Calculated properties

formula & space group & theory & remark & E_mix (ref. Sc2Rh4ZnIn and Sc2Rh4ZnGe, both R-3m) [meV atom⁻¹] \\
\hline
Sc4Rh8Zn2InGe & C2/m & r2SCAN+SOC & doubtful: it includes the strain energy of another functional's geometry & -2.888 \\